ωB97M-V//r²SCAN+rVV10 run on hydroxylated monoclinic HfO2(-111), with 2.3 terminal OH and 2.3 bridging OH per nm², reaction [C6H6N]* + HfCl4 → Cl* + [C6H6N]HfCl3 at a full inhibitor layer of aniline (bound by aniline + OH* → C6H6N* + H2O; 4.6 per nm²), less one molecule per cell,, 1.31 nm² cell (remark: not checked against measurements; from a constrained structure, not a true saddle; the top may be a constrained point on the way into the layer) finished: ΔETS (vs. separated reactants) = -0.46 eV, ΔE‡ (from the adsorbed state) = 0.31 eV